First-principles data

RPBE//r²SCAN+rVV10 predicts that the removal of one surface atom as ZrF4(g) on restructured bare (001) surface of monoclinic ZrO₂ following exchange of 11.2 oxygen atoms per nm² for 2 F apiece (surface unit cell of 1.07 nm²) (remark: not checked against measurements; a rebuilt layer, which a real surface needn't reach; an upper bound) has a removal energy at the easiest site found, with any ligands taken from the surface of 2.60 eV.
HSE06//r²SCAN+rVV10 predicts that the removal of one surface atom as GaBr(g) on HBr/GaAs(110) (2.2 molecules nm⁻² adsorbed on the clean surface) (surface unit cell of 1.35 nm²) (remark: not checked against measurements; an upper bound) has a removal energy at the easiest site found, with any ligands taken from the surface of 2.52 eV.
RPBE//r²SCAN+rVV10 predicts that the removal of one surface atom as GeCl4(g) on Ge(110), with one H on each top Ge atom, after replacing 6.6 H per nm² by Cl (1.36 nm² cell) (remark: not checked against measurements; an upper bound) has a removal energy at the easiest site found, with any ligands taken from the surface of 0.76 eV.
r²SCAN+rVV10 gives the removal of one surface atom as SiBr4(g) on Si(111) slab with Br surface coverage of 5.2 atoms per square nanometre, built from the bare (2×2) surface with adatoms and rest atoms (surface unit cell of 1.53 nm²) (remark: not checked against measurements; a rebuilt layer, which a real surface needn't reach; an upper bound) a removal energy at the easiest site found, with any ligands taken from the surface of 5.32 eV.